First-principles data

With r2SCAN, we obtain for the (100) surface plane of AgFe<sub>2</sub>Pd<sub>8</sub> (C2/m, #12) (19.8 Å film) an electron work function of 4.44 eV.
With HSE06, we obtain for a Se atom occupying a Sb lattice site (SeSb) (site 1 of 3) in As<sub>2</sub>Ga<sub>7</sub>P<sub>2</sub>Sb<sub>3</sub> (Cm, #8) (1 in 9) (remark: doubtful: it includes the strain energy of another functional's geometry) a substitutional energy of -0.09 eV.
Calculations on the (110) surface plane of AlTaTiW (P4mm, #99) (11.5 Å film) with optB88-vdW (remark: doubtful: it includes the strain energy of another functional's geometry) yield an E<sub>surf</sub> of 2.37 J m⁻².
Calculations on Br<sub>6</sub>KNaTe (P312, #149) with PBEsol yield a theoretical smallest direct gap of 2.637 eV.
With r2SCAN, we obtain for a neutral Li vacancy defect (VLi) in F<sub>2</sub>HLi (R-3m, #166) (32-atom cell) a mean outward relaxation of the nearest neighbours around the defect of 0.115 Å and a maximum host-atom displacement of 0.121 Å.
With HSE06, we obtain for the (100) surface plane of AgAl<sub>2</sub>Ti (I-4m2, #119) (9.7 Å film) a DOS near E<sub>F</sub> (about ±0.2 eV) of 0.640 states/eV per atom.
With PBEsol, we obtain for the (10-11) surface plane of Au<sub>2</sub>Sn<sub>3</sub> (R-3c, #167) (8.8 Å film) an E<sub>surf</sub> of 0.51 J m⁻².
With r2SCAN, we obtain for a Sn atom occupying a Zn lattice site (SnZn) (6-fold site) in tetragonal zinc orthotitanate (1 in 8) a net spin magnetic moment per cell of 2 μ_B and a largest local magnetic moment (spin contribution) of 0.652 μ_B.
Calculations on a neutral V vacancy in TiV2MoO10 (P4) (28-atom cell, from the pure elements) with r2SCAN yield an E<sub>f</sub> of 11.46 eV.
With rev-vdW-DF2, we obtain for a Sn atom occupying an Al lattice site (SnAl) in ordered CuGa<sub>0.5</sub>Al<sub>0.5</sub>Te<sub>2</sub> (I-4, #82) (1 in 4) (remark: doubtful: it includes the strain energy of another functional's geometry) a substitutional energy of 1.37 eV.
With PBEsol, we obtain for a neutral Sn vacancy defect (VSn) (next to 3 Ge and 1 Sn) in CGe<sub>5</sub>Sn<sub>2</sub> (Pm, #6) (32-atom cell, from the pure elements) an E<sub>f</sub> of 0.50 eV.
With vdW-DF3-opt1, we obtain for a (100) slab of CdPb<sub>4</sub>Te<sub>5</sub> (about 8 Å thick ({322} on the underlying cubic axes), with Se for the outermost Te) an E<sub>vac</sub> − E<sub>VBM</sub> of 4.77 eV.
Calculations on the (110) surface plane of CaI<sub>4</sub>Li<sub>2</sub> (C2/m, #12) (4.3 Å film) with HSE12s yield a theoretical smallest direct gap of 4.799 eV.
Calculations on Al<sub>2</sub>Ga<sub>3</sub>P<sub>6</sub>Sc (C222, #21) with PET-OMAD-S (machine-learned potential) yield a v<sub>t</sub> (polycrystal) of 2.981 km s⁻¹ and a Debye characteristic temperature from elastic data of 360.1 K.
With HSE06, we obtain for neutral interstitial H (H<sub>i</sub>) in Ba<sub>2</sub>InO<sub>6</sub>W (Fm-3m, #225) (30-atom cell) a DOS near E<sub>F</sub> (about ±0.4 eV) of 0.338 states/eV per atom.
Calculations on the (100) surface plane of CdRb<sub>2</sub>SnTe<sub>4</sub> (I-42m, #121) (8.8 Å film) with HSE06 yield an E<sub>surf</sub> of 0.15 J m⁻².
With r2SCAN, we obtain for a Mo atom occupying a W lattice site (MoW) in WZn<sub>6</sub> (Fm-3m, #225) (1 in 4) a lattice parameter along the a axis of 7.617 Å, an average nearest-neighbor distance at the 12-coordinate dopant site of 2.691 Å and a relative variation of the volume per atom of 0.049 %.
Calculations on a neutral F vacancy (next to 1 In and 1 Ni) in Ag2InNiF8 (P2/m) (24-atom cell) with r2SCAN+rVV10 yield a DOS near E<sub>F</sub> (about ±0.4 eV) of 0.327 states/eV per atom, a spin polarisation near the Fermi level of -6.83 %, a net spin magnetic moment per cell of 3.877 μ_B and a largest local magnetic moment (spin contribution) of 1.765 μ_B.
Calculations on Br substituting for Te (7-fold site) in Sc7Si2Te2 (Imm2) (1 in 6) with r2SCAN yield a lattice parameter along the a axis of 3.965 Å, a unit-cell parameter b of 13.92 Å, a unit-cell edge length c of 8.769 Å, an average nearest-neighbor distance at the 7-coordinate dopant site of 2.966 Å and a relative variation of the volume per atom of -0.646 %.
With TPSS, we obtain for rock-salt gallium phosphide (Fm-3m, #225) a theoretical bandgap energy of 0.00 eV. When GaP (phase not stated) is measured, the band gap is 2.3 eV (rounded value).
Calculations on CGeNb<sub>3</sub> (Cmcm, #63) with PET-OMat-S (machine-learned potential) yield an isotropic shear modulus μ (Hill approximation) of 89.07 GPa, an aggregate Young's modulus Y (VRH) of 231.8 GPa, a highest zone-center phonon frequency of the computed cell of 656.1 cm^-1, a polycrystalline Poisson's ratio ν (Hill average) of 0.301, a longitudinal acoustic velocity (polycrystalline average) of 6.246 km s⁻¹ and a v<sub>t</sub> (polycrystal) of 3.330 km s⁻¹.
With r2SCAN, we obtain for neutral antisite Te on the Y sublattice (TeY) (next to 4 Bi and 2 Te) in Bi<sub>4</sub>TeY<sub>5</sub> (I4/m, #87) (30-atom cell) a mean outward relaxation of the nearest neighbours around the defect of 0.069 Å and a maximum host-atom displacement of 0.314 Å.
With mTASK, we obtain for Sr substituting for Na in NaBC (P63/mmc) (12.5% Sr) a largest local magnetic moment (spin contribution) of 0.134 μ_B.
Calculations on the (110) surface plane of Co<sub>3</sub>Ga<sub>2</sub> (P4/mmm, #123) (7.9 Å film) with r2SCAN (remark: doubtful) yield an E<sub>surf</sub> of 1.71 J m⁻².